Computed values

- amorphous SiO2 with 1.4 free OH per nm², etch step (*O)3Si(OH) + H2O(g) + H2O(g) → (*O)2Si(OH)2 + *OH + H2O(g) (H2O breaking the Si-O back bond, with a second H2O as the proton's relay), at the Si that starts bonded to O at 1.62, O at 1.64, O at 1.64 and O at 1.66 Å, whose 1.66 Å bond breaks, 1.45 nm² cell: r2SCAN+rVV10 (remark: one patch of a glass that a learned potential made; one site of one small amorphous model; the surface is metastable, as it has a lower form) highest occupied level of the slab (before the step, relative to vacuum) -8.00 eV, lowest unoccupied level of the slab (before the step, relative to vacuum) -2.22 eV, change in the cell's outward dipole (at the transition state, from the surface before the step) -0.09 e Å